Crystal & Symmetry & Case & Functional & Remark & Result \\
\hline
bare Cu(111) & - & O atom (bonded to H and C; donating an H bond to O) of intact adsorbed 2,2,6,6-tetramethyl-3,5-heptanedione (enol), coverage 0.67 per nm² & RPBE ΔSCF on r2SCAN+rVV10 geometries & not checked against measurements & core-level O 1s binding-energy shift (relative to O bonded to H and C in gaseous Hthd, after adding the adsorbate-free surface's work function) -0.75 eV \\
polar orthorhombic ZrO2 with Ti substituting for 12.5% of the cations & - & epitaxially strained to the (111) plane of the polar phase at +2% biaxial strain, in its own lowest-energy orientation, single Zr28Ti4O64 SQS & LDA & not checked against measurements; the best-oriented polar phase is strongly distorted & shortest cell edge in the pseudocubic setting 4.999 Å; intermediate axis length of the pseudocubic unit cell 5.030 Å; longest edge of the pseudocubic cell 5.254 Å \\
wurtzite GaN & P63mc & complex formed by the Ga vacancy and a S substitutional on N (VGa–SN), charge 0, spin 1, about C1 symmetry, nucleus: N with 3 Ga at 1.93 to 1.94 Å, with the most spin, mean of 2 alike & r2SCAN on HSE06 geometries & - & ¹⁴N nuclear quadrupole coupling constant 3.81 MHz; Voronoi atomic spin population ρ 0.811 electrons \\
yttrium aluminum garnet (Al5Y3O12) & - & Co substitutional on Al (CoAl), substitutional site 16a, coordination number 6 with O ligands, mean bond length at the site 1.92 Å & r2SCAN & - & Bader charge of the Co atom in charge state +1 1.74 e; Bader charge of the Co atom in charge state 0 1.54 e; Bader charge of the Co atom in charge state -1 1.38 e; Bader charge of the Co atom in charge state -2 0.88 e \\